crystal  space group  system  method  remark  result
Fe<sub>3</sub>Co<sub>4</sub>Pt<sub>3</sub>  P3m1  -  DFT-r2SCAN  -  enthalpy of formation -0.01 eV/atom
C<sub>7</sub>H<sub>4</sub>Br<sub>2</sub>O  P2<sub>1</sub>/m  +1.5% biaxial strain parallel to (010)  HSE06+D3  -  theoretical minimum vertical band gap 3.134 eV; strain energy per atom 0.457 meV per atom; ⟨σ<sub>∥</sub>⟩ (tension positive) 0.339 GPa
YIn2BiTe4  P2/m  -  rSCAN  doubtful: it includes the strain energy of another functional's geometry  enthalpy of formation -0.70 eV/atom
BaPd<sub>2</sub>Ga  R-3m  under biaxial strain of -1.5% in the (0001) plane, other dimensions fixed  DFT-r2SCAN  -  N(E) within ~0.2 eV of E<sub>F</sub> 0.448 states/eV per atom; average electron speed at the Fermi level 5.327 10⁵ m/s; strain energy per atom 5.916 meV per atom; ⟨σ<sub>∥</sub>⟩ (tension positive) -2.532 GPa